Computed values

Within r²SCAN, Tc at the Hf position in monoclinic HfO2 in P2_1/c (N↑ − N↓ equivalent to 1 μB at q = -4 and 0 μB at q = -5) (remark: one charge is never the lowest (negative U); an unsure charge correction) is found to have a generalised configuration coordinate offset ΔQ between the -4 and -5 charge states of 2.29 amu^½ Å and a largest shift in atomic position between the relaxed -4 and -5 charge states of 0.12 Å.
Os on Si's site in 4H-SiC in P63mc (on the quasi-cubic site of Si, net spin 1 μB at charge +1 and 0 μB at charge 0, in a metastable form at charge 0) was studied in HSE, where its generalised configuration coordinate offset ΔQ between the +1 and 0 charge states equals 0.55 amu^½ Å and its largest shift in atomic position between the relaxed +1 and 0 charge states equals 0.04 Å.